Computed values

HISS gives substitutional Mg on the Ti site in anatase O2Ti [I41/amd] (spin magnetic moments of 1 and 0 μB in charge states -1 and -2, respectively) (remark: one charge is never the lowest (negative U); the carrier changes its orbital on the way; the host also self-traps holes; such barriers missed their lab check, and real ones can be far lower) a Marcus barrier for hole capture in charge state -2 of 0.00 eV.
DD-r²SCAN gives an Ag interstitial defect in alpha-Al2O3 [R-3c] (spin magnetic moments of 1 and 0 μB in charge states +2 and +1, respectively) (remark: the same atoms are lower as another defect; such barriers missed their lab check, and real ones can be far lower) a Marcus barrier for hole capture in charge state +1 of 0.38 eV.
hybrid DFT (HSE06) predicts that C on Si's site next to interstitial F in diamond cubic Si [Fd-3m] (net spin 1 μB at charge 0 and 0 μB at charge -1, in a metastable form at charge -1) (remark: one charge is never the lowest (negative U); one charge would lose its carrier to a band; from an extrapolated curve; such barriers missed their lab check, and real ones can be far lower) has a Marcus barrier for electron capture in charge state 0 of 0.10 eV and a Marcus barrier for hole capture in charge state -1 of 1.45 eV.
DFT (r2SCAN) predicts that a F interstitial defect paired with substitutional Li on the Zn site in GaInO4Zn [P2/m] (no cation disorder, net spin moment per supercell 2 μB in charge state 0 and 1 μB in charge state -1) (remark: the same atoms are lower as another defect; other motions may carry the capture; the carrier moves to other atoms on the way, and a lower barrier may exist; from an extrapolated curve; such barriers missed their lab check, and real ones can be far lower) has a Marcus barrier for electron capture in charge state 0 of 0.32 eV.
DD-r²SCAN predicts that a N-site vacancy paired with substitutional C on the Si site in β-N4Si3 [P63/m] (nitrogen site having 3 silicon neighbours, mean distance 1.73 Å, excess of spin-up over spin-down worth 0 μB at charge +1 and 1 μB at charge 0) (remark: other motions may carry the capture; such barriers missed their lab check, and real ones can be far lower) has a Marcus barrier for electron capture in charge state +1 of 1.20 eV.
hybrid DFT (HSE06) gives O on As's site next to interstitial H in zinc-blende GaAs [F-43m] (net spin 1 μB at charge +1 and 0 μB at charge 0, in a metastable form at charge 0) (remark: one charge is never the lowest (negative U); it has rearranged away from the named sites; one vibration describes it poorly; from an extrapolated curve; such barriers missed their lab check, and real ones can be far lower) a Marcus barrier for electron capture in charge state +1 of 0.01 eV, a classical hole-capture energy barrier from the crossing of the configuration-coordinate curves, initial charge 0 of 0.10 eV and a Marcus barrier for hole capture in charge state 0 of 0.02 eV.
DFT (r2SCAN) predicts that an O-site vacancy paired with substitutional Ti on the Ga site in beta-Ga2O3 [C2/m] (with the Ga site 6-coordinated by O (⟨d⟩ = 2.00 Å) and the O site 3-coordinated by Ga (⟨d⟩ = 1.87 Å), net spin moment 0 μ_B at q = +1, 1 μ_B at q = 0) (remark: the pair isn't bound at some charges; the host also self-traps holes; from an extrapolated curve; such barriers missed their lab check, and real ones can be far lower) has a Marcus barrier for hole capture in charge state 0 of 0.75 eV.
hybrid DFT (HSE06) predicts that an O-site vacancy paired with substitutional Ba on the Hf site in monoclinic HfO2 (oxygen site having 3 hafnium neighbours, mean distance 2.08 Å, excess of spin-up over spin-down worth 0 μB at charge +2 and 1 μB at charge +1) (remark: one charge is never the lowest (negative U); one vibration describes it poorly; the host also self-traps holes; from an extrapolated curve; such barriers missed their lab check, and real ones can be far lower) has a Marcus barrier for hole capture in charge state +1 of 0.40 eV.
HISS predicts that an O-site vacancy paired with substitutional F on the O site in quartz (O2Si) [P3221] (spin magnetic moments of 0 and 1 μB in charge states +1 and 0, respectively) (remark: one vibration describes it poorly; such barriers missed their lab check, and real ones can be far lower) has a Marcus barrier for electron capture in charge state +1 of 0.06 eV and a Marcus barrier for hole capture in charge state 0 of 1.23 eV.
DFT (r2SCAN) gives substitutional Pt on the Zr site in baddeleyite (O2Zr) (spin magnetic moments of 0 and 1 μB in charge states -2 and -3, respectively) (remark: one charge is never the lowest (negative U); one charge would lose its carrier to a band; the host also self-traps holes; from an extrapolated curve; such barriers missed their lab check, and real ones can be far lower) a Marcus barrier for hole capture in charge state -3 of 1.76 eV.
DFT (r2SCAN) predicts that substitutional Pd on the Al site in AlN (spin magnetic moments of 3 and 2 μB in charge states 0 and -1, respectively) (remark: such barriers missed their lab check, and real ones can be far lower) has a Marcus barrier for electron capture in charge state 0 of 2.33 eV, a classical hole-capture energy barrier from the crossing of the configuration-coordinate curves, initial charge -1 of 1.37 eV and a Marcus barrier for hole capture in charge state -1 of 1.14 eV.
HISS predicts that an O-site vacancy paired with an O-site vacancy in HfO4Zr [Pc] (O sites coordinated by 2 Hf + 1 Zr (mean bond 2.11 Å) and by 2 Hf + 2 Zr (mean bond 2.19 Å), magnetic moment 0 μB for q = +2 and 1 μB for q = +1) (remark: a lower electronic state was found; the host also self-traps holes; such barriers missed their lab check, and real ones can be far lower) has a Marcus barrier for hole capture in charge state +1 of 1.96 eV.
hybrid DFT (HSE06) predicts that Ni on Y's site in cubic Y2O3 [Ia-3] (on the Y site with 6 O neighbours at a mean 2.28 Å, net spin 1 μB at charge 0 and 2 μB at charge -1) (remark: from an extrapolated curve; such barriers missed their lab check, and real ones can be far lower) has a Marcus barrier for electron capture in charge state 0 of 1.78 eV.
hybrid DFT (HSE06) gives substitutional Re on the In site in bixbyite In2O3 [Ia-3] (indium site having 6 oxygen neighbours, mean distance 2.19 Å, excess of spin-up over spin-down worth 1 μB at charge +3 and 2 μB at charge +2) (remark: the host also self-traps holes; such barriers missed their lab check, and real ones can be far lower) a Marcus barrier for hole capture in charge state +2 of 0.08 eV.
HISS predicts that Be on Ga's site next to Sc on Ga's site in wurtzite GaN [P63mc] (net spin 1 μB at charge 0 and 0 μB at charge -1) (remark: from an extrapolated curve; such barriers missed their lab check, and real ones can be far lower) has a Marcus barrier for electron capture in charge state 0 of 0.67 eV, a classical hole-capture energy barrier from the crossing of the configuration-coordinate curves, initial charge -1 of 0.04 eV and a Marcus barrier for hole capture in charge state -1 of 0.02 eV.
DFT (r2SCAN) gives N on O's site in Si2N2O [Cmc21] (net spin 1 μB at charge 0 and 0 μB at charge -1) (remark: such barriers missed their lab check, and real ones can be far lower) a Marcus barrier for hole capture in charge state -1 of 0.06 eV.